Computed values

tetragonal Sr2BiF2 (strontium bismuth fluoride) in I4/mmm, no. 139; DFT-r2SCAN; imaginary part of the interband dielectric function at 3 eV: 0.07; imaginary part of the interband dielectric function at 5 eV: 7.6
cubic Fe-Co-Rh-Ga compound FeCoRhGa in F-43m, no. 216; DFT-r2SCAN; imaginary part of the interband dielectric function at 3 eV: 19; imaginary part of the interband dielectric function at 5 eV: 8.1